Computed values

Within r2SCAN meta-GGA, MoCu (space group Amm2) is found to have a formation energy of 0.30 eV/atom. MgCdTe2 (space group Amm2) was studied in r2SCAN meta-GGA, where its formation energy equals -0.74 eV/atom.